{"compound": "the gas-phase ligand exchange SiF4 + SiCl(CH3)3 → SiClF3 + SiF(CH3)3", "method": "PW6B95-D3(BJ)//ωB97X-D3(BJ)", "remark": "not checked against measurements", "reaction enthalpy at 298 K [kJ/mol]": 14.7}
{"compound": "the gas-phase ligand exchange SiBr4 + In(CH3)3 → SiBr3CH3 + In(CH3)2Br", "method": "ωB97M-V//ωB97X-D3(BJ)", "remark": "not checked against measurements", "reaction enthalpy at 298 K [kJ/mol]": -116.8, "Gibbs energy of reaction at 100 °C and 1 bar [kJ/mol]": -117.9, "Gibbs energy of reaction at 200 °C and 1 bar [kJ/mol]": -118.7, "Gibbs energy of reaction at 300 °C and 1 bar [kJ/mol]": -119.5, "Gibbs energy of reaction at 400 °C and 1 bar [kJ/mol]": -120.4}
{"compound": "vapor-phase reaction between the acetylacetonato complex Cu(acac) and NH3 yielding CuH(acac)(NH2)", "system": "acac: acetylacetonate", "method": "ωB97M-V//ωB97X-D3(BJ)", "remark": "this method missed its lab check on transition metals' reaction enthalpies; a species has a lower, rearranged form; a species is a high-lying triplet, not what would really form", "reaction enthalpy at 298 K [kJ/mol]": 218.5, "Gibbs energy of reaction at 100 °C and 1 bar [kJ/mol]": 263.2, "Gibbs energy of reaction at 200 °C and 1 bar [kJ/mol]": 275.2, "Gibbs energy of reaction at 300 °C and 1 bar [kJ/mol]": 286.9, "Gibbs energy of reaction at 400 °C and 1 bar [kJ/mol]": 298.2}
{"compound": "gas-phase ligand-exchange reaction GaF3 + BBr3 → GaBrF2 + BBr2F", "method": "PBE0-D3(BJ)//ωB97X-D3(BJ)", "remark": "not checked against measurements", "reaction enthalpy at 298 K [kJ/mol]": -114.3}
{"compound": "the gas-phase oxidative addition Rh(EtCp) + CH4 → RhH(EtCp)(CH3)", "method": "ωB97M-V//ωB97X-D3(BJ)", "remark": "this method missed its lab check on transition metals' reaction enthalpies", "reaction enthalpy at 298 K [kJ/mol]": -52.8, "Gibbs energy of reaction at 100 °C and 1 bar [kJ/mol]": 6.0, "Gibbs energy of reaction at 200 °C and 1 bar [kJ/mol]": 21.7, "Gibbs energy of reaction at 300 °C and 1 bar [kJ/mol]": 37.1, "Gibbs energy of reaction at 400 °C and 1 bar [kJ/mol]": 52.3}
{"compound": "gas-phase reaction WF6 + Si(NH2)(OSiH3)3 → W(NH2)F5 + SiF(OSiH3)3", "system": "second reactant: a molecular model of an amino group on oxide; surface modeled: silicon oxynitride", "method": "r²SCAN-D4//ωB97X-D3(BJ)", "remark": "not checked against measurements", "reaction enthalpy at 298 K [kJ/mol]": -31.6}
{"compound": "gas-phase reaction HfCl4 + SiH3OSiOSiH3 → Hf(SiCl(OSiH3)2)Cl3", "system": "second reactant: a molecular model of a twofold Si, which is a silylene; surface modeled: silica", "method": "CCSD(T)//ωB97X-D3(BJ)", "remark": "not checked against measurements; the new group bends back onto the metal, which a surface may not allow", "reaction enthalpy at 298 K [kJ/mol]": -50.0}
{"compound": "gas-phase proton-transfer reaction MoO(NH2)2Cl2 + NH3 → MoO(NH2)3Cl + HCl", "method": "PW6B95-D3(BJ)//ωB97X-D3(BJ)", "remark": "the same calculation in ωB97M-V missed its lab check on transition metals' reaction enthalpies", "reaction enthalpy at 298 K [kJ/mol]": 39.8}
{"compound": "gas-phase ligand exchange MoHCp(CO)3 + Al(CH3)3 → Mo(CH3)Cp(CO)3 + AlH(CH3)2", "method": "r²SCAN-D4//ωB97X-D3(BJ)", "remark": "not checked against measurements", "reaction enthalpy at 298 K [kJ/mol]": 83.3}
{"compound": "gas-phase oxidative addition Ir(Me-amd)(CO) + H2 → IrH2(Me-amd)(CO)", "system": "Me-amd: N,N'-dimethylacetamidinate", "method": "PBE0-D3(BJ)//ωB97X-D3(BJ)", "remark": "the same calculation in ωB97M-V missed its lab check on transition metals' reaction enthalpies", "reaction enthalpy at 298 K [kJ/mol]": -184.1}
{"compound": "gas-phase addition Mo((CH3)3CN)2Cl2 + SiH4 → MoH(SiH3NC(CH3)3)((CH3)3CN)Cl2", "method": "PW6B95-D3(BJ)//ωB97X-D3(BJ)", "remark": "not checked against measurements", "reaction enthalpy at 298 K [kJ/mol]": -19.4}
{"compound": "the gas-phase protolysis MgCp2 + HCOOH → Mg(HCOO)Cp + CpH", "method": "CCSD(T)//ωB97X-D3(BJ)", "reaction enthalpy at 298 K [kJ/mol]": -57.0}
{"compound": "gas-phase proton-transfer reaction CoCl2 + CH3OH → Co(CH3O)Cl + HCl", "method": "r²SCAN-D4//ωB97X-D3(BJ)", "remark": "the same calculation in ωB97M-V missed its lab check on transition metals' reaction enthalpies", "reaction enthalpy at 298 K [kJ/mol]": 46.9}
{"compound": "gas-phase protolysis MoHCp(CO)3 + HCl → MoCpCl(CO)3 + H2", "method": "ωB97M-V//ωB97X-D3(BJ)", "remark": "this method missed its lab check on transition metals' reaction enthalpies", "reaction enthalpy at 298 K [kJ/mol]": -27.4, "Gibbs energy of reaction at 100 °C and 1 bar [kJ/mol]": -17.5, "Gibbs energy of reaction at 200 °C and 1 bar [kJ/mol]": -15.0, "Gibbs energy of reaction at 300 °C and 1 bar [kJ/mol]": -12.8, "Gibbs energy of reaction at 400 °C and 1 bar [kJ/mol]": -10.6}
{"compound": "the gas-phase oxidative addition IrCl3 + H2O → IrH(OH)Cl3", "method": "r²SCAN-D4//ωB97X-D3(BJ)", "remark": "the same calculation in ωB97M-V missed its lab check on transition metals' reaction enthalpies; strong spin-orbit coupling is left out", "reaction enthalpy at 298 K [kJ/mol]": -46.4}
{"compound": "WOF4 + H2S → W(OH)(SH)F4 (addition, gas phase)", "method": "PW6B95-D3(BJ)//ωB97X-D3(BJ)", "remark": "not checked against measurements", "reaction enthalpy at 298 K [kJ/mol]": 25.0}
{"compound": "gas-phase proton-transfer reaction MoCl2F3 + HF → MoClF4 + HCl", "method": "CCSD(T)//ωB97X-D3(BJ)", "remark": "the same calculation in ωB97M-V missed its lab check on transition metals' reaction enthalpies", "reaction enthalpy at 298 K [kJ/mol]": -1.7}
{"compound": "gas-phase ligand exchange between Sc(N(CH3)2)3 and SiH4 yielding Sc(N(CH3)2)2(SiH3) and HN(CH3)2", "method": "PW6B95-D3(BJ)//ωB97X-D3(BJ)", "remark": "not checked against measurements", "reaction enthalpy at 298 K [kJ/mol]": 87.3}
{"compound": "the gas-phase protolysis RhH2Cl + H2 → RhH3 + HCl", "method": "PW6B95-D3(BJ)//ωB97X-D3(BJ)", "remark": "the same calculation in ωB97M-V missed its lab check on transition metals' reaction enthalpies", "reaction enthalpy at 298 K [kJ/mol]": 29.5}
{"compound": "gas-phase oxidative addition Ru(chd)(CO)2 + H2S → RuH(chd)(SH)(CO)2", "system": "chd: 1,3-cyclohexadiene", "method": "ωB97M-V//ωB97X-D3(BJ)", "remark": "this method missed its lab check on transition metals' reaction enthalpies; a species has a lower, rearranged form; the path may end in a higher isomer of the product", "reaction enthalpy at 298 K [kJ/mol]": -77.9, "Gibbs energy of reaction at 100 °C and 1 bar [kJ/mol]": -19.0, "Gibbs energy of reaction at 200 °C and 1 bar [kJ/mol]": -3.1, "Gibbs energy of reaction at 300 °C and 1 bar [kJ/mol]": 12.7, "Gibbs energy of reaction at 400 °C and 1 bar [kJ/mol]": 28.2}
{"compound": "gas-phase ligand exchange Ti(N(CH3)2)2Cl2 + BH3 → TiH(N(CH3)2)Cl2 + BH2N(CH3)2", "method": "ωB97M-V//ωB97X-D3(BJ)", "remark": "not checked against measurements", "reaction enthalpy at 298 K [kJ/mol]": -47.4, "Gibbs energy of reaction at 100 °C and 1 bar [kJ/mol]": -54.8, "Gibbs energy of reaction at 200 °C and 1 bar [kJ/mol]": -57.3, "Gibbs energy of reaction at 300 °C and 1 bar [kJ/mol]": -59.9, "Gibbs energy of reaction at 400 °C and 1 bar [kJ/mol]": -62.4}
{"compound": "gas-phase proton-transfer reaction WOF4 + CH3CH2OH → WO(CH3CH2O)F3 + HF", "method": "PBE0-D3(BJ)//ωB97X-D3(BJ)", "remark": "the same calculation in ωB97M-V missed its lab check on transition metals' reaction enthalpies", "reaction enthalpy at 298 K [kJ/mol]": -3.2}
{"compound": "gas-phase silylation Ti(CH3)2Cp2 + SiH4 → Ti(SiH3)(CH3)2Cp + CpH", "method": "PBE0-D3(BJ)//ωB97X-D3(BJ)", "remark": "not checked against measurements", "reaction enthalpy at 298 K [kJ/mol]": 156.8}
{"compound": "gas-phase ligand-exchange reaction TiH2F2 + BH3 → TiH3F + BH2F", "method": "PW6B95-D3(BJ)//ωB97X-D3(BJ)", "remark": "not checked against measurements", "reaction enthalpy at 298 K [kJ/mol]": 79.9}
{"compound": "gas-phase ligand-exchange reaction WH3(O)Cl + SiH4 → WH4(O) + SiH3Cl", "method": "ωB97M-V//ωB97X-D3(BJ)", "remark": "not checked against measurements", "reaction enthalpy at 298 K [kJ/mol]": 104.9, "Gibbs energy of reaction at 100 °C and 1 bar [kJ/mol]": 98.5, "Gibbs energy of reaction at 200 °C and 1 bar [kJ/mol]": 96.7, "Gibbs energy of reaction at 300 °C and 1 bar [kJ/mol]": 95.0, "Gibbs energy of reaction at 400 °C and 1 bar [kJ/mol]": 93.2}
{"compound": "the gas-phase protolysis TaI5 + H2O2 → Ta(OOH)I4 + HI", "method": "PW6B95-D3(BJ)//ωB97X-D3(BJ)", "remark": "the same calculation in ωB97M-V missed its lab check on transition metals' reaction enthalpies", "reaction enthalpy at 298 K [kJ/mol]": -26.2}
{"compound": "reaction MoBr4(g) + SiH2Cl2(g) → Mo(SiHCl2)Br3(g) + HBr(g)", "method": "PW6B95-D3(BJ)//ωB97X-D3(BJ)", "remark": "not checked against measurements", "reaction enthalpy at 298 K [kJ/mol]": 84.5}
{"compound": "gas-phase protolysis TiCpCl3 + HI → TiCpCl2I + HCl", "method": "PW6B95-D3(BJ)//ωB97X-D3(BJ)", "remark": "the same calculation in ωB97M-V missed its lab check on transition metals' reaction enthalpies", "reaction enthalpy at 298 K [kJ/mol]": 4.0}
{"compound": "vapor-phase conversion of CoH(PF3)3 into CoH(SiH2Cl)Cl(PF3)3 via SiH2Cl2 oxidative addition", "method": "r²SCAN-D4//ωB97X-D3(BJ)", "remark": "the same calculation in ωB97M-V missed its lab check on transition metals' reaction enthalpies; an atom bridges the metal and another atom in the product", "reaction enthalpy at 298 K [kJ/mol]": -60.6}
{"compound": "gas-phase ligand exchange AlH(CH3CH(CH3)O)(CH3) + AlH3 → AlH2(CH3CH(CH3)O) + AlH2(CH3)", "method": "CCSD(T)//ωB97X-D3(BJ)", "remark": "not checked against measurements", "reaction enthalpy at 298 K [kJ/mol]": 3.0}
{"compound": "gas-phase ligand exchange Rh(EtCp)(CO)2 + Al(CH3)3 → Rh(CH3)(CO)2 + Al(EtCp)(CH3)2", "method": "ωB97M-V//ωB97X-D3(BJ)", "remark": "not checked against measurements", "reaction enthalpy at 298 K [kJ/mol]": 151.3, "Gibbs energy of reaction at 100 °C and 1 bar [kJ/mol]": 144.5, "Gibbs energy of reaction at 200 °C and 1 bar [kJ/mol]": 142.3, "Gibbs energy of reaction at 300 °C and 1 bar [kJ/mol]": 140.0, "Gibbs energy of reaction at 400 °C and 1 bar [kJ/mol]": 137.7}
{"compound": "the gas-phase protolysis Pt(CH3O)(CH3)(cod) + CH3OH → Pt(CH3O)2(cod) + CH4", "system": "cod: 1,5-cyclooctadiene", "method": "PBE0-D3(BJ)//ωB97X-D3(BJ)", "remark": "the same calculation in ωB97M-V missed its lab check on transition metals' reaction enthalpies", "reaction enthalpy at 298 K [kJ/mol]": -8.9}